1. Pb3Si4 in #166: PET-MAD-S 1.6 (machine-learned potential) minimum optical phonon frequency ω_min at the Γ point (imaginary modes negative) 22.07 cm-1